Calculated properties

## CdTe (Fm3̄m, no. 225), in the SnTe lattice
PET-OMAD-S (machine-learned potential) results
bulk modulus: 31 GPa
measured: CdTe (6-coordinate, Fm-3m): bulk modulus 68.7 GPa (high-pressure phase)

## AuCo₄In₃ (P6̄m2, no. 187)
PBEsol results
formation enthalpy: 0.40 eV atom⁻¹

## AgCuMn2As2 (P-4m2)
PBEsol results
theoretical bandgap energy: 0.00 eV

## Sc₂O₃ (Ia3̄, no. 206), in the In₂O₃ lattice
PBE results
remark: doubtful
hole effective mass (harmonic mean over directions): 1.478 m_e

## Ge7C (P3m1)
PBEsol results
remark: doubtful
density of states N(E) averaged over approximately EF ± 0.2 eV: 0.084 states/eV per atom

## B4NP3 (Pmm2)
PBE results
formation enthalpy: -0.32 eV atom⁻¹

## TaSi₃C₄ (P3m1, no. 156)
PET-MAD-S 1.6 (machine-learned potential) results
atomic volume: 11.3 Å3/atom

## ZrRuN₂ (R3̄m, no. 166)
PBEsol results
density: 8.834 g cm⁻³
mean nearest-neighbour distance: 2.174 Å
length of lattice vector a: 3.288 Å
lattice parameter c: 13.27 Å
mean distance d_avg of the 6 nearest atoms from the Ru site: 2.149 Å